Computed values

Formula & Symmetry & Case & Method & Remark & E_surf [J/m2] \\
\hline
B2 LuZn & Pm-3m & (111) surface & r²SCAN & - & 1.49 \\
La2FeGaO6 & P21/c & (201) slab & r2SCAN+U & perhaps lowered by a distortion & 1.30 \\
Sc2BiTe & P63/mmc & (20-21) slab & r²SCAN & - & 0.70 \\
Pb8Sn7TaTe16 & Cm & (20-1) slab & r2SCAN+rVV10 & perhaps lowered by a distortion & 0.35 \\